Calculated properties

compound, symmetry, system, theory, remark, result
H3PO4-mediated Ti–O bond scission in the TiO2 model cluster Ti(OH)3-OTi(OH)3 in water, -, "with 4 extra explicit water molecules and 1 M etchant, route where the new group first attaches to the metal", B3LYP-D4/C-PCM, "this method missed its lab check; a lower path may exist; the metal has fewer neighbors than in many solids, so may react far more easily than its film; the metal may hold too few waters; ωB97M-V's barriers on metals are below measured ones; forms with a further bridge, which can be much lower, were left out", ΔG(lower → upper point) at T = 25 °C using the barrier-determining pair from ωB97M-V 42.1 kJ mol⁻¹
product complex of the gas-phase protolysis Ru(CH3)Cp(CO)2 + HI → Ru(CH3)I(CO)2 + CpH, -, singlet state, PW6B95-D3(BJ)//ωB97X-D3(BJ), not checked against measurements, ΔH_298 with respect to the isolated reactants 6.7 kJ mol⁻¹
the product complex of the gas-phase silylation Sc(Me-amd)Cp2 + Si2H6 → Sc(SiH3)Cp2 + SiH3N(C(CH3)(NCH3))(CH3), -, "singlet; Me-amd: N,N'-dimethylacetamidinate", PBE0-D3(BJ)//ωB97X-D3(BJ), not checked against measurements, ΔH_298 with respect to the isolated reactants 55.3 kJ mol⁻¹
"Ga–Sc co-doped polar o-phase Hf0.5Zr0.5O2 (Pca2_1) with Ga on 3.12% and Sc on 3.12% of cation sites, compensated by vacancies on 1.56% of O sites", -, "σ = 0, Hf15Zr15GaScO63 SQS (one configuration), monodomain, direction 1 = longest axis, direction 3 = +P defined from the fluorite structure", DFT (LDA), not checked against measurements, e33 -1.34 C m⁻²; e31 -0.88 C m⁻²; e32 -1.35 C m⁻²; e15 -0.11 C m⁻²; e24 0.80 C m⁻²
"substitutionally Ce-doped MgZnO2 (Pmc21), Ce_Mg on 3.12% of the Mg sites, 6.6×10²⁰ cm⁻³", -, "ordered alloy, periodic dopants in charge state q = 0, undoped lattice parameters from r2SCAN", DFT-r2SCAN, not checked against measurements, "SOC-induced change in EF − E_CBM (undoped host, rigid-band approximation, same electron concentration) 0.000 eV"
bilayer of α-In2Se3-type In2Te3 (fourfold side down) in AbBcA AbBcA stacking, -, "stacking sequence read from the bottom up, capital letters denote anions", optB86b-vdW, "not checked against measurements; rough, as the gap is nearly or fully closed; a layer's own planes slip at some shifts, so it may keep its form only by symmetry; a layer's own planes begin to slip between the stable stackings; sensitive to the choice of valence shells", relative energy with respect to AbBcA BcCaB stacking 141.06 meV per unit cell
wurtzite GaN, P63mc, "Nb on Ga's site, charge +1, spin 1/2, about C1 symmetry, nucleus: Ga with 4 N at 1.94 to 1.97 Å, 3.29 Å from the atom with the most spin", r2SCAN on HSE06 geometries, -, nuclear quadrupole coupling constant (NQCC) of gallium-69 8.81 MHz; ∫(ρ↑ − ρ↓) dV over the atom's Voronoi cell 0.012 electrons
amorphous Ga-Zn oxide (Ga:Zn = 1:2), -, "O atom (bonded to 4 Zn; 3.16 Å from the defect) at an O vacancy holding two H (charge +2; as one H on metal and a hydroxyl; the missing O was bonded to 4 Zn; nearest metals Zn at 1.8 Å, Zn at 1.9 Å, Zn at 2.1 Å, Zn at 2.4 Å and Zn at 3.4 Å)", LAK on r2SCAN geometries, "such values missed their lab check; a learned potential made the glass; the sign means little, as η is near 1", ¹⁷O quadrupole coupling C_Q (eQV_zz/h) 2.05 MHz